RPBE ΔSCF on r²SCAN+rVV10 geometries predicts that a Cl atom (in Cl2Mo; bonded to Mo, and to 3 Ta of the surface) of reacted MoCl5 (split into Cl2Mo (on Ta) and 3 × Cl (on Ta)) on bare θ-TaN(0001), ending in Ta (adsorbed at a surface density of 1.12 × 10¹⁴ per cm²) (remark: its lab check passed, but had no case like this; the surface is metastable, as it has a lower form; other products may be lower) has a Cl 2p3/2 core-level binding energy (CLBE, Fermi-level reference, aligned to one measured peak) of 200.72 eV. r²SCAN-D4/SMD//B3LYP-D4 with no outer waters gives the aqueous equilibrium [Pd(NO3)(H2O)3]⁺ + NO3⁻ ⇌ [Pd(NO3)2(H2O)2] + H2O (ligand, in any protonation state: nitrate) (remark: the same calculation in ωB97M-V/SMD missed its lab check; the method's mean absolute error on like measurements is 10.1 log units) a log₁₀ K_bind (25 °C) of 4.3. rev-vdW-DF2 predicts that an ordered monolayer of the alcohol C12H26O (R-OH → RO* + H*, R = dodecyl, H* on a surface anion) on bare MgO(100) (3.25 molecules per nm², 2 per cell) (remark: this kind of calculation missed its lab check; protons moved, so the layer isn't quite the equation's product) has a d_SAM (top uncoated-surface atom to top adsorbate atom, excl. H) of 10.7 angstrom. HISS predicts that a substitutional Re impurity at the Al site in corundum (Al2O3) (overall spin moment 1 μB when the defect charge is +3, 2 μB when it is +2) (remark: the carrier changes its orbital on the way; such barriers missed their lab check, and real ones can be far lower) has a Marcus barrier for hole capture in charge state +2 of 0.01 eV.